Calculated properties

We ran PET-MAD (a learned potential) on Cu Σ5(310) GB + S_i (site 1) + S_i (site 2) and found that its segregation energy per defect is -1.08 eV, its boundary energy is -0.771 J/m² and its excess volume is 1.89 Å.